crystal, case, theory, computed smallest direct gap [eV]
beta-KBH4, "(001) surface plane, 9.8 Å film", r2SCAN meta-GGA, 6.433